Computed values

gas-phase dissociative ionization e⁻ + TiCp(OH) → Ti(OH)⁺ + Cp + 2 e⁻ by B2GP-PLYP-D3(BJ)//ωB97X-D3(BJ) (remark: not checked against measurements) -> reaction threshold energy from thermochemistry at 0 K 11.10 eV
gas-phase reaction e + MoOF → MoF + O⁺ + 2e by PBE0-D3(BJ)//ωB97X-D3(BJ) (remark: not checked against measurements) -> reaction threshold energy from thermochemistry at 0 K 20.06 eV
gas-phase DEA channel TiF3(OH) + e⁻ → TiF3 + OH⁻ by ωB97M-V//ωB97X-D3(BJ) (remark: not checked against measurements) -> reaction threshold energy from thermochemistry at 0 K 2.72 eV
gas-phase reaction e + WF3(OH) → WF2(OH) + F⁺ + 2e by r²SCAN-D4//ωB97X-D3(BJ) (remark: not checked against measurements; a ground state's spin is unsure) -> reaction threshold energy from thermochemistry at 0 K 23.13 eV